Computed values

With r2SCAN meta-GGA, we obtain for PuBO₃ (space group R3̄c) an E_form of -3.10 eV/atom.
With r2SCAN meta-GGA, we obtain for Ti₄CuAu₃ (001) (space group P4/nmm) an E_surf of 1.50 J m⁻².
With r2SCAN meta-GGA, we obtain for TaW2C (space group P4/nmm) a magnetization M of 0.00 μ_B/atom.
Calculations on Zr₇WN₈ (space group Fm3̄m) with r2SCAN meta-GGA yield an E_form of -1.68 eV/atom.
With r2SCAN meta-GGA, we obtain for BaAu₂SnSe₄ (space group C222₁) a computed E_gap of 1.13 eV.
Calculations on CrTiN2 (space group I41/amd) with r2SCAN meta-GGA yield a shear modulus of 189 GPa and an elastic modulus of 462 GPa.
With r²SCAN+rVV10, we obtain for ramsdellite manganese(IV) oxide an E_form of -2.06 eV/atom. When it is measured, the formation enthalpy is -520.1 kJ/mol (orthorhombic, 298 K).
With r²SCAN+U, we obtain for MnTi₂O₆ (space group Pnnm) a volume per atom of 10.1 Å³ per atom.
Calculations on the (001) surface of NaHf2Ta4Bi2 (space group I4/mmm) with r2SCAN meta-GGA yield an E_surf of 0.38 J m⁻².
Calculations on manganese disilicide (space group I4/mmm) with DFT (PBEsol) yield a shear modulus of 129 GPa and an elastic modulus of 318 GPa.
With r2SCAN meta-GGA, we obtain for CsCu₂VSe₄ (space group Pma2) a volume per atom of 29.8 Å³ per atom.
Calculations on NaHoGe₂Te₄ (space group Pm) with r²SCAN+rVV10 yield a volume per atom of 29.5 Å³ per atom.
Calculations on KIr₆GeAs₃ (space group P6̄m2) with r2SCAN meta-GGA yield a K_0 of 209 GPa.
With r2SCAN meta-GGA, we obtain for V₆CN (space group P1̄) (partner: Cu(111)) a r2SCAN work of adhesion to Cu(111) of 2.66 J m⁻², a W_ad/W_coh with Cu(111) (r2SCAN) of 0.85 and an interface energy γ_int with the (111) face of copper from r²SCAN of 1.64 J m⁻².
With r²SCAN+rVV10, we obtain for Cs2AgNdCl6 (space group Fm-3m) a K_0 of 30 GPa.
Calculations on the (021) surface plane of Ba₅Nb₂O₉(O₂) (space group Cmcm) with r2SCAN meta-GGA yield an E_surf of 0.83 J m⁻².
Calculations on CsTa₂S₄ (space group Pmmn) with r2SCAN meta-GGA yield a shear modulus of 26 GPa and an elastic modulus of 68 GPa.
Calculations on Mg₄Ti₆O₄N₅ (space group Cmmm) with r2SCAN meta-GGA yield a magnetization M of 0.00 μ_B/atom.
With HSE06 hybrid DFT, we obtain for calcium polonide (space group P6₃/mmc) a volume per atom of 43.0 Å³ per atom.
Calculations on a substitutional Br impurity at the Se site in Ge₄Se₃S (space group Pmn2₁) with derived from HSE06, and from the study of a defect (r²SCAN, against HSE06's band edges) yield an ionized donor formation energy with the Fermi level at the conduction band minimum of 1.70 eV.
With G0W0@r²SCAN, we obtain for RbPb₂I₅ (space group I4/mcm) (against: water) a computed E_g (G0W0) of 3.31 eV.
Calculations on BeAu₂O₄ (space group P4/nmm) (bands: hse06, direction: fastest, kelvin: 300, field: 100, length: 50) with ensemble Monte Carlo (on r²SCAN's valleys corrected by HSE06) yield a longitudinal electron mobility (∥ E, Monte Carlo) of 220 cm²/Vs.
With r2SCAN meta-GGA, we obtain for a neutral vacant Se site in TlCu₂Se₂ (space group I4/mmm) (Se-rich) a defect formation energy of 1.58 eV.
Calculations on Mg₂PI (100) (space group Pna2₁) with r2SCAN meta-GGA yield an E_surf of 0.49 J m⁻².